[DFT-r2SCAN] ordered CdTe0.75S0.25 in P3m1: formation energy per atom = -0.6 eV atom⁻¹
[DFT-HSE06] Be4SeTe4Zn in R3m: formation energy per atom = -0.6 eV atom⁻¹
[DFT-HSE06] tetragonal PTO in P4mm: formation energy per atom = -2.4 eV atom⁻¹ [observed: formation enthalpy = -1198.7 kJ/mol, or -2.4847 eV/atom (macedonite, 298.15 K)]
[DFT-r2SCAN] ZnBe2Se3 (zinc beryllium selenide) in P3m1: formation energy per atom = -0.9 eV atom⁻¹